Calculated properties

Formula	Space group	System	Method	Result
tetragonal Ru2CoPtNi2	P4mm	in the unit cell of Fe2CoPtNi2	PBEsol	mean density of states in a window of roughly ±0.2 eV centred on EF 1.204 states/eV per atom; spin polarisation of the electronic states near the Fermi level -11.91 %; highest spin moment of any atom 0.771 μB; magnetocrystalline anisotropy energy (positive for an easy axis) 0.008 meV atom⁻¹; MCA energy density (+ easy axis, − easy plane) 0.104 MJ/m³; orbital magnetic moment of the most magnetic element 0.026 μB
monoclinic OsAsP	P2/m	-	B1WC	calculated band gap 1.40 eV